hydrogen-terminated germanium (100)-(2×1) with one hydrogen atom at each end of every dimer, band of the skeletal bend at N bonded to two C and Ge (mixed with the motion of the slab's own bonds; skeletal bend at Ge bonded to three Ge and N; the lower in wavenumber of 2 such; one mode per cell) at the reacting site after the step Ge-H* + Hf(NEtMe)4 → Ge-NEtMe* + HfH(NEtMe)3, 1.3 nm² cell; r²SCAN+rVV10 (remark: the product may have lower forms); wave number (harmonic) 311 cm^-1; harmonic wavenumber after deuteration (H → D) 279 cm^-1
zinc-blende GaP in F-43m, N on P's site next to Zn on Ga's site, charge -1, C3v symmetry, local vibrational mode: the highest of 2, 2-fold degenerate; RPBE at r²SCAN's lattice; ω_harm (64-site cell, 1 k-point) 514 cm^-1
H/Si(001)-(2×1), band of the bend of SiH bonded to three Si (2 modes per cell) at the reacting site before the step H* + H* → H2(g) (at neighbouring atoms of two dimers in one row (Si-H and Sn-H)), 2.4 nm² cell; PBEsol; harmonic freq. (intensity-weighted avg.) 581 cm^-1
zinc-blende InP, C-P pair (C_P–P_In), charge +1, C3v symmetry, local vibrational mode: the 2nd highest of 8 found about its light atoms, 2-fold degenerate; PBEsol at r²SCAN's lattice (remark: further local modes may be missing); ω_harm (64-site cell, 1 k-point) 444 cm^-1